Calculated properties

According to HSE, Ga5CuSe8 (space group P-42m, No. 111) has a calculated VBM–CBM gap of 1.47 eV.

At the HSE level, Sn2Pd2Ca3 (space group Pbcm, No. 57) shows a calculated VBM–CBM gap of 0.00 eV.